r2SCAN-D4/SMD//B3LYP-D4 predicts that Si-N bond scission by aqueous H3PO4 in Si(NH2)F2-NH2 (a model cluster for Si3N4) (3 additional explicit water molecules, 1 M etchant, associative mechanism) (remark: this method missed its lab check) has a G(INT4, adduct) − G(separated reactants) at 25 °C of -64.2 kJ/mol, a Gibbs energy change from the isolated reactants to the fourth transition state (silicon–oxygen bond formation) at 25 °C of -45.5 kJ/mol, a Gibbs free energy at 25 °C of adduct intermediate Int5 referenced to the infinitely separated reactants of -87.9 kJ/mol, a relative Gibbs energy of adduct IM6 at 25 °C (separated reactants = 0) of -102.1 kJ/mol, a Gibbs energy ΔG of transition state 6 (silicon–nitrogen bond cleavage) at 25 °C referenced to the reactants at infinite separation of -45.6 kJ/mol and a relative free energy of the product complex (PC) at 25 °C, with the sum of the isolated reactants set to zero of -112.5 kJ/mol.